[r²SCAN+rVV10] Zn2SiTe4 (space group I-42m): K0 = 36 GPa
[r²SCAN+rVV10 shifted to the HSE06 gap] DySBr (space group Pmmn, #59) (remark: 4f levels left out): photon energy at which the direct absorption coefficient reaches 1 μm⁻¹ = 4.23 eV, calculated absorption onset relative to the band gap = 0.48 eV, photon energy at which the direct absorption coefficient reaches 10 μm⁻¹ = 4.38 eV, linear absorption coefficient (direct transitions, 589 nm) = 0.00 per μm, ideal PCE at 0.5 μm absorber thickness (direct transitions only) = 0.0 %
[r2SCAN] YFe₆Ga₆ (space group Immm, #71): cell volume per atom = 14.2 Å³ per atom
[r2SCAN] Mg₉Si₅ (space group R3̄, #148): r2SCAN gap without SOC = 0.33 eV
[r2SCAN] BaMgIn (space group C2/m, #12): imaginary part of the dielectric constant due to interband transitions at 3 eV = 11, imaginary part of the dielectric constant due to interband transitions at 5 eV = 3.5
[r2SCAN] Nb₂Co₂InBi (space group I4̄2d, #122): Vzz at the Bi nucleus = 5.71 ×10²¹ V/m², asymmetry parameter of the electric field gradient at Bi = 0.00, unsigned quadrupole coupling constant (QCC) of Bi = 58.3 MHz, Bi NQR frequency ν_NQR (highest line) = 9.71 MHz
[r2SCAN] marcasite-type FeP₂: cell volume per atom = 12.6 Å³ per atom
[r2SCAN] Ta₄Nb₄Tc (space group I4/mmm, #139): real permittivity ε′ at 633 nm = 0.74, imaginary dielectric function ε2(633 nm) = 20